Simulation summary

DFT (r2SCAN) run on dangling bond on a Si atom back-bonded to three Si, near the interface between SiO2 and Si-strained Si0.75Ge0.25(001), 0.8 Å from interface 2 on the Si0.75Ge0.25 side (remark: one site in one model; shallow levels aren't counted) finished: stable charge with the Fermi level at the VBM of Si0.75Ge0.25 = 0.00 e, stable charge with the Fermi level at the CBM of Si0.75Ge0.25 = -1 e